Simulation summary

Task: estimate the HSE06 result for H interstitial in amorphous In-Al-Zn-O (In:Al:Zn = 3:1:2) (mean over 4 sites with 2 In around the site) (remark: a learned potential made the glass; not checked against measurements; in r2SCAN it would probably ionise first at some sites; a larger cell would probably lower r2SCAN's barrier at most sites).
Answer: smallest single-jump barrier for metal-bonded H to form a hydroxyl group, charge state -1 1.30 eV